[RPBE at r²SCAN's lattice] HfZrO4 (space group Pc, no. 7), Hf-site Mg paired with O-site C, polar orthorhombic phase, Hf and Zr in alternate (001) planes, charge -2, at a 3-fold site of O, C1 symmetry: bond length r(C–O) in the defect centre = 1.522 Å